Computed values

ScYN2 in P4/nmm by AM05 (remark: doubtful: it includes the strain energy of another functional's geometry) → formation enthalpy -2.01 eV per atom
TaVN in P4/nmm, no. 129 by r²SCAN → formation enthalpy -1.00 eV per atom
CaCuP in P6₃/mmc, no. 194 by PET-OMat-S (machine-learned potential) → formation enthalpy -0.88 eV per atom
Ca₃GeAs in Pm3̄m, no. 221 by GGA-PBEsol → formation enthalpy -0.51 eV per atom